First-principles data

At the r2SCAN meta-GGA level, Sn2C in C2/m shows a net magnetic moment μ of 0.0 μB/atom. Experimentally, MgSiO3 (enstatite, orthorhombic pyroxene) has a shear modulus of 75.7 GPa (298 K, isotropic average). Experimentally, MgSiO3 (phase not stated) has a Young's modulus of 90 GPa (ceramic). At the r2SCAN meta-GGA level, MgSiO3 in C2/c, #15 shows a modulus of rigidity (G) of 50 GPa and a Young's modulus (Y) of 130 GPa.